1. Rh(CH₂CHCH₂)₃/HCOOH thermal ALD process for Rh on Rh(211), doses: 10 Pa for 2 s then 100 Pa for 10 s, with 5 s purges: a mean-field microkinetic model on r2SCAN+rVV10//rev-vdW-DF2 (worse than guessing on published processes) (remark: this model missed its lab check; every site acts as a step edge in the model; the precursor already loosens a ligand as it lands; the model has no sink for the precursor's carbon, so any that stays limits growth; the slab's lower magnetic state isn't used; no growth of Rh, with solid C favoured; that may be false, as this functional puts deposition too far uphill) net Rh loading per cycle at T = 100 °C 0.00 atoms/nm²